{"compound": "ilmenite NiTiO3", "space_group": "R-3", "method": "BLYP", "highest Γ-point phonon frequency including LO-TO splitting [cm⁻¹]": 674}